crystal; system; theory; remark; segregation energy from a substitutional site in bulk Ru (negative if bound) [eV]
Co segregated at the Σ7 (21-30)[0001] symmetric tilt grain boundary in hcp Ru; replacing the least crowded ruthenium atom, one solute atom for every 0.61 nm²; r²SCAN; this method missed its lab check; -0.15